Computed values

crystal  symmetry  system  method  result
Au2Hg6S3O  Pmm2  -  PBE+D3(BJ)  mean nearest-neighbour (NN) distance of sulfur for a coordination number of 2 2.360 angstrom
ordered Zr0.25Ti0.75N  C2/m, monoclinic  (010) surface, 7.6 Å thick film  PBE  E_vac − EF 2.89 eV